First-principles data

## lithium zinc aluminum fluoride (LiZnAlF6) [P-42_1m, tetragonal]
DFT-r2SCAN results
E_f: -3.27 eV/atom

## HfO2: monoclinic HfO2 with 1 Ti added, and 1 Hf and 1 O removed, structure 07a7be
PBEsol results
total energy change from the initial state: -0.30 eV

## ErFNaO4P [C2/m, monoclinic]
DFT-r2SCAN results
D_calc: 5.39 g/cm³
energy relative to competing phases: 4 meV atom⁻¹

## Si(001) surface with an additional 3 O and 2 Si (configuration 324311)
PBEsol results
total energy change from the initial state: -2.80 eV